Computed values

Formula & Case & Functional & Remark & Result \\
\hline
clean p(2×2)-reconstructed Si(100) surface with asymmetric dimers & band of the symmetric C-H stretch of CH2 bonded to C and N (the lower in wavenumber of 2 such; one mode per cell) at the reacting site after the step Hf(NEtMe)4 → Hf(NEtMe)3* + NEtMe*, 1.2 nm² supercell & r2SCAN+rVV10 & the product may have lower forms & ⟨d⟩ of the stretching bonds 1.104 Å; Cartesian harmonic force constant k coupling the two atoms along their bond 26.8 eV/Å² \\
a-SiO2 with 4.1 surface OH sites per nm² & band of the antisymmetric Hf-Cl stretch of Cl bonded to Hf (one mode per cell) at the reacting site before the step O-H* + O-HfCl3* → (O)2HfCl2* + HCl (earlier: HfCl4 binds at O-H and loses Cl as HCl), 1.5 nm² supercell & PBEsol & one small patch, and a learned potential made the glass & ⟨d⟩ of the stretching bonds 2.385 Å \\
hydroxylated monoclinic HfO2(-111), with 2.3 terminal OH and 2.3 bridging OH per nm² & band of the Hf-O stretch of OH bonded to Hf (mixed with the motion of the slab's own bonds; one mode per cell) at the reacting site before the step O-H* + HfBr4 → O-HfBr3* + HBr, 1.3 nm² cell & PBEsol & - & ⟨d⟩ of the stretching bonds 2.049 Å \\
β-Si3N4(0001) with 6.0 NH2/nm² and 6.0 NH/nm² & band of the symmetric Si-N stretch of NH bonded to two Si (mixed with the rock of CH3 bonded to Si; symmetric Si-C stretch of CH3 bonded to Si; one mode per cell) at the reacting site after the step N-H* + SiMe2(NMe2)2 → N-SiMe2(NMe2)* + HNMe2, 1.5 nm² supercell & r2SCAN+rVV10 & the product may have lower forms & ⟨d⟩ of the stretching bonds 1.718 Å; Cartesian harmonic force constant k coupling the two atoms along their bond 19.6 eV/Å² \\
fluorinated monoclinic ZrO2(-111), with 18.0 F per nm² & band of the Zr-F stretch of F bonded to Zr (6 modes per cell), 1.3 nm² cell & rev-vdW-DF2 & - & ⟨d⟩ of the stretching bonds 1.900 Å \\
bare Ru(0001) & band of the antisymmetric B-Cl stretch of Cl bonded to B and Ru (mixed with the Ru-B stretch of B bonded to two Cl and three Ru; one mode per cell) at the reacting site after the step BCl3 → BCl2* + Cl*, 1.0 nm² cell & PBEsol & the product may have lower forms & ⟨d⟩ of the stretching bonds 1.875 Å \\